Calculated properties

Task: estimate the HSE06@PBE result for an atomically thin sheet of Zn2PI (R3m) (3-layer slab).
Answer: theoretical band gap 1.9 eV

Task: estimate the DFT (r2SCAN) result for the (11-20) surface of BaSnF6 (R-3) (7.6 Å film).
Answer: theoretical band gap 6.1 eV

Q: What does r²SCAN+D4 give for ordered In0.5GaAl0.5O3 (Cm)?
A: The theoretical band gap is 3.0 eV.

Q: What does DFT (PBE) give for VNbSe5 (Pm)?
A: The theoretical band gap is 0.3 eV.

Task: estimate the HSEsol result for the (11-20) ordered Cs0.5Na0.5F surface (R-3m) (5.7 Å thick film).
Answer: theoretical band gap 5.6 eV

Task: estimate the HSE06+D3(BJ) result for the (11-20) ordered In0.4Ga0.2Al0.4P surface (R3m) (6.0 Å thick film).
Answer: theoretical band gap 1.3 eV

Task: estimate the HSE06@PBE result for the (1 0 1) ordered Ba0.5Sr0.5Cl2 surface (P4/mmm) (8.2 Å thick film).
Answer: theoretical band gap 6.5 eV

Q: What does PBE0@PBE give for ordered Ge1.5Si1.5N4 (Pm)?
A: The theoretical band gap is 5.3 eV.